Calculated properties

- In2N4TiZn (space group Pmn2_1): HSE06 hybrid DFT ΔHf -0.4 eV atom⁻¹
- BiGaSn2 (space group I-42d): r2SCAN+rVV10 rigidity modulus 22 GPa, Young's modulus 56 GPa
- BeGeLa2O6 (space group Fm-3m): a fit to the RPA's screening (on r2SCAN's bands) range-separation parameter of the model dielectric function 1.52 Å⁻¹
- AgBi5O18Ta4 (space group Cm): HSE06 hybrid DFT calculated band gap 3.9 eV